| Crystal | Space group | System | Functional | Remark | Result | experiment |
|---|---|---|---|---|---|---|
| MnFe₄(0001) surface | #166 | 8.0 Å slab | r2SCAN | - | density of states N(E) averaged over approximately EF ± 0.2 eV 0.983 states/eV per atom; spin polarization P close to the Fermi level -72.34 %; largest single-site spin moment (m_max) 3.397 μB | - |
| La₂PtSi₂ | #12 | - | r2SCAN | doubtful: it includes the strain energy of another functional's geometry | enthalpy of formation -1.1 eV/atom | - |
| V₂O₃(100) surface | #12 | 19.9 Å slab | HSE06 | - | electron work function 5.1 eV | V2O3 (R-3c): work function = 4.9 eV (average for clean surface) |
| ZrBrCl | #11 | two-dimensional crystal, 1L | mBEEF | - | directionally averaged hole effective mass (harmonic mean) 1.013 m_0 | - |
| NaLiZnTe2 | P3m1 | (11-20) surface, 8.8 Å film | PBEsol | - | surface energy σ 0.3 J/m^2 | - |
| Mo₂VSe₅Te | #8 | - | HSE12s | - | largest single-site spin moment (m_max) 1.621 μB | - |
| Ti₁₂NiAl₃ | #123 | cadmium-on-aluminum substitution (Cd_Al) (site 2 of 2), sublattice concentration 1/6 | HSE06 | - | density of states N(E) averaged over approximately EF ± 0.4 eV 0.856 states/eV per atom | - |
| L12 YPd3 | Pm-3m | neutral Pd vacancy, 32-atom cell | PBEsol | - | density of states N(E) averaged over approximately EF ± 0.4 eV 0.574 states/eV per atom | - |